Q: What does HSE06 at r²SCAN's lattice give for an interstitial C atom neighboring an interstitial N atom in diamond cubic elemental silicon (charge -1, Cs symmetry)?
A: The mean bond length d_N–Si from the defect N to its 3 nearest Si atoms (64-atom host supercell, 1×1×1 k-mesh) is 1.739 Å and the mean bond length d_C–Si from the defect C to its 3 nearest Si atoms (64-atom host supercell, 1×1×1 k-mesh) is 1.775 Å.